Computed values

| Crystal | Symmetry | System | Method | Energy relative to the unstrained cell [meV/atom] | Mean in-plane stress, positive in tension [GPa] |
|---|---|---|---|---|---|
| HfZrTiN3 | Imm2 | +0.8% biaxial strain in the (001) plane | PET-MAD-S 1.6 (machine-learned potential) | 1.930 | 3.432 |